Calculated properties

DFT (r2SCAN) predicts that a nearest-neighbor H$_{\mathrm{i}}$–N$_{\mathrm{i}}$ pair in aluminum nitride (charge 0, C1 symmetry, atom: the defect's H, with 1 N as neighbours) has a H···N distance to the nearest acceptor that the N–H bond points toward of 2.14 angstrom, a N···N distance to the nearest acceptor that the N–H bond points toward of 3.02 angstrom and a ∠N–H···N (nearest acceptor faced by N–H) of 143 degrees.

B2GP-PLYP-D3(BJ)//ωB97X-D3(BJ) gives dissociative electron ionisation of an isolated WF$_{4}$(OH) molecule giving neutral WF$_{3}$(OH), F⁺ and 2 outgoing electrons (remark: not checked against measurements) a reaction threshold energy from thermochemistry at 0 K of 22.20 eV.

HSE06 on r2SCAN geometries gives a Zn atom (bonded to 5 O; 3.56 Å from the defect) at an O vacancy holding one H (charge -1; as H on metal; the missing O was bonded to 4 Zn; nearest metals Zn at 1.8 Å, Zn at 1.9 Å, Zn at 2.4 Å, Zn at 2.6 Å and Zn at 3.2 Å) in a-InZnO (In:Zn = 1:5) (remark: such values missed their lab check; a learned potential made the glass; it may ionize in a larger cell; metals trap two of the electrons, and in HSE06 such forms are almost never as stable as charge +1) a C_Q(⁶⁷Zn) of 20.0 MHz.

HISS predicts that a substitutional nitrogen impurity (N_O) in low-density (5.24 g cm⁻³) amorphous InGaZnO$_{4}$ (at an O site originally bonded to Ga at 1.86 Å, Ga at 1.90 Å, Zn at 2.03 Å, Zn at 2.27 Å, Fermi level at the conduction band minimum, against ½N2 and ½O2) (remark: a learned potential made the glass; not checked against measurements, and a related check on crystals missed; one site in one model; includes a lasting rearrangement of the glass) has an E$_{form}$, charge state +1 of 6.95 eV.

hybrid DFT (HSE06) predicts that Hf$_{0.5}$Zr$_{0.5}$O$_{2}$:Zn (Pca2₁, 9.38% cation-site substitution, 4.69% of O sites vacant for charge balance) (stress-free, one quasi-random Zr15Hf14Zn3O61 cell) (remark: not checked against measurements) has a polycrystalline bulk modulus in the Hill approximation of 193 GPa and a Hill-averaged shear modulus of 86 GPa.

LAK on r2SCAN geometries predicts that a hydroxyl's H at interstitial H (charge -1; with two electrons trapped on metals) in a-InZnO (In:Zn = 1:2) (remark: such values missed their lab check, which had only other elements; a learned potential made the glass; most sites may ionize in a larger cell; some sites include a lasting rearrangement of the glass; most sites are probably less stable than at charge +1) has a mean magnitude of the ²H quadrupolar coupling constant C_Q over 8 sites of 0.240 MHz, a smallest ²H NMR quadrupolar coupling magnitude C_Q in a set of 8 sites of 0.169 MHz, a highest absolute value of C_Q(²H) across 8 sites of 0.291 MHz and a 1σ spread in the magnitude of C_Q(²H) across 8 sites of 0.046 MHz.

r2SCAN on PBEsol geometries predicts that Zn on Rh's site at the 1/2⟨110⟩ edge dislocation in rhodium (space group No. 225) (Burgers vector 1/2⟨110⟩, line along ⟨112⟩, glide plane (111), one defect per 9.3 Å of line) (remark: this method missed its lab check in other metals) has a binding energy to the dislocation (positive = attractive) of 0.29 eV.

ωB97M(2)//PBE0-D3(BJ) predicts that the gas-phase reaction Ru(Me-amd)3 + H2O → Ru(OH)(Me-amd)2 + HMe-amd (Me-amd: N,N'-dimethylacetamidinato) (remark: not checked against measurements; the saddle lies below the separated products; the barrier from the reactants' complex may be much higher) has an apparent enthalpy barrier of the single step at 298 K, relative to infinitely separated reactants of 25.9 kJ mol⁻¹.

r2SCAN ΔSCF on HSE06 geometries predicts that an Al atom (bonded to 4 N at 1.83 to 2.29 Å; 2.7 Å from the defect's centre; 1.7 Å into the Al0.25Ga0.75N from the interface at the N face (000-1) of GaN) at an N vacancy (charge +3; 0.9 Å into the GaN from the interface at the N face (000-1) of GaN) in a stack of pseudomorphic Al0.25Ga0.75N on GaN(0001) (remark: atoms' shifts narrowly missed their lab check; one small model of the interface; the alloy is an ordered stand-in; the frozen core made Al's shifts 12% off in test molecules) has an Al 2p core-level shift relative to the mean binding energy inside defect-free Al$_{0.25}$Ga$_{0.75}$N of 1.53 eV.

DFT (LDA) predicts that HfO$_{2}$, polar orthorhombic Pca21 structure, O sublattice 3.12% vacant with no charge compensation ((111) film at -2% biaxial strain, Hf32O62 cell, single domain, axis 1 the long one and 3 along the polarization as counted from fluorite) (remark: not checked against measurements) has an elastic tensor component C$_{44}$ of 99 GPa, an elastic tensor component C$_{55}$ of 111 GPa and an elastic tensor component C$_{66}$ of 154 GPa.

DFT (r2SCAN) predicts that an O atom (bonded to 1 In and 2 Ga; 3.25 Å from the defect) at an O vacancy holding one H (charge -1; as H on metal; the missing O was bonded to 2 In and 1 Ga; nearest metals Ga at 1.5 Å, In at 1.7 Å, In at 2.3 Å, Ga at 3.8 Å and In at 3.9 Å) in amorphous In-Ga-Zn oxide (In:Ga:Zn = 2:1:1) (remark: such values missed their lab check; a learned potential made the glass; metals trap two of the electrons, and in HSE06 such forms are almost never as stable as charge +1) has a NQCC C_Q for ¹⁷O of 4.88 MHz and an EFG asymmetry parameter η of 0.61.

PBEsol + SOC + Landauer transport predicts that the asymmetric Σ3 [1$\bar{1}$0] tilt grain boundary with (441)/(225) boundary planes in fcc Au (remark: the same calculation in r2SCAN missed its lab check) has an AR of 0.133 fΩ m², a mean probability of electron backscattering into the (441) grain for incidence from that grain of 11.3 %, a mean probability of electron backscattering into the (225) grain for incidence from that grain of 9.63 % and a Landauer G/A of 0.7888 ×10¹⁵ S/m².